Q: What does HSE06 on r2SCAN+rVV10 geometries give for an anatase-based superlattice with TiO$_2$ and GeO$_2$ layers parallel to the (001) plane (5:1 cation layers per repeat, no external stress) (remark: not checked against measurements)?
A: The energy relative to 0.833 anatase TiO2 + 0.167 rutile GeO2 is 60.1 meV per formula unit.